MS1 gives the (100) NbPd surface (No. 12) (4.5 Å film) a work function Φ of 4.25 eV.

HSEsol gives a thin film exposing the (110) face of NbRuRhAl (about 8 Å thick) a work function Φ of 4.54 eV.

vdW-DF-C09 predicts that the (10-10) surface of Ca2HfIr3 (P63/mmc) (14.7 Å film) has a work function Φ of 2.62 eV.

r2SCAN gives a thin film exposing the (100) face of RuRh4Pt4 (about 8 Å thick (on the ordered crystal's own axes)) a work function Φ of 4.78 eV.

PBEsol predicts that the (10-11) Hf6Zn7 surface (No. 166) (13.3 Å film) has a work function Φ of 3.80 eV.

vdW-DF2 gives the (110) surface of VMnFeAl (F-43m) (6.0 Å film) (remark: doubtful) a work function Φ of 4.54 eV.

r2SCAN predicts that the (10-10) Zr2TiAl3 surface (No. 194) (9.3 Å film) has a work function Φ of 3.85 eV.

PBEsol gives the (110) Sc3CP surface (No. 63) (6.6 Å film) a work function Φ of 3.28 eV.

HSE06 gives the (110) Nb2VW surface (No. 225) (4.5 Å film) a work function Φ of 4.48 eV.

LDA predicts that the (110) Cu3SbTe4 surface (No. 31) (11.1 Å film) has a work function Φ of 5.18 eV.

HSE06 gives the (100) surface of YPd2Si2 (I4/mmm) (8.2 Å film) a work function Φ of 4.31 eV.

PBEsol predicts that the (110) RhAl4Ge surface (No. 141) (6.3 Å film) has a work function Φ of 4.54 eV.

LDA gives the (110) surface of YZn4Ga2 (Cmmm) (11.6 Å film) a work function Φ of 4.43 eV.

r2SCAN predicts that the (010) surface of BaPt2GeBi (P21/m) (4.7 Å film) has a work function Φ of 2.78 eV.

PBEsol predicts that the (100) CaPd4In2 surface (No. 140) (7.9 Å film) has a work function Φ of 4.38 eV.

PBEsol gives a thin film exposing the (110) face of Pd2Au8Ag (about 8 Å thick (on the ordered crystal's own axes), with Hg for the outermost Au) a work function Φ of 4.86 eV.

rMS-RPBEl gives a 2D sheet of HfZrVS6 (No. 146) (1 layer) a work function Φ of 6.04 eV.

HSE06 gives the (10-10) Au2Ag7 surface (No. 189) (13.7 Å film) (remark: doubtful) a work function Φ of 4.40 eV.

r2SCAN predicts that a (10-10) film of Nb2Co3Sn (about 9 Å thick (on the ordered crystal's own axes)) has a work function Φ of 4.23 eV.

PBEsol gives the (11-20) BaMgPdAl surface (No. 160) (8.9 Å film) a work function Φ of 3.07 eV.

PBEsol gives the (100) Ba3Ge4 surface (No. 71) (4.2 Å film) a work function Φ of 2.88 eV.

vdW-DF3-opt2 predicts that the (010) surface of Sc2Ni2Si (C2/c) (7.5 Å film) has a work function Φ of 3.90 eV.

r2SCAN predicts that a thin film exposing the (010) face of Hf5TaC6 (about 15 Å thick ({110} on the underlying cubic axes), with Ge for the outermost C) has a work function Φ of 4.93 eV.

LDA predicts that a 2D sheet of SnZnS2 (No. 186) (2 layers) (remark: doubtful) has a work function Φ of 3.57 eV.

MS-B86bl predicts that the (100) IrRh3 surface (No. 139) (3.8 Å film) has a work function Φ of 4.99 eV.

HSE06 predicts that a thin film exposing the (100) face of CaPdBi (about 11 Å thick (on the ordered crystal's own axes), with Sb for the outermost Bi) has a work function Φ of 3.99 eV.

r2SCAN+D3(BJ)-ATM gives the (10-10) BaRuV2O8 surface (No. 164) (14.3 Å film) a work function Φ of 4.71 eV.

HSE06 gives the (100) PdGa3 surface (No. 63) (8.5 Å film) a work function Φ of 4.00 eV.

LDA predicts that the (10-10) Y2ScGa6 surface (No. 191) (19.0 Å film) has a work function Φ of 4.39 eV.

HSE12s predicts that the (10-10) V2Ru surface (No. 164) (10.7 Å film) has a work function Φ of 3.97 eV.

LDA predicts that Sb incorporated on the Hf sublattice (next to 6 S) in a sheet of Hf2TiS5Se (25% Sb) has a work function Φ of 6.23 eV.

r2SCAN gives a 2D sheet of Cu2VS4 a work function Φ of 6.04 eV.